DFT results

CHGNet 0.3.0 (machine-learned potential) run on CdSnO2 [P4/mmm, No. 123] finished: mean atomic volume = 15.3 A^3/atom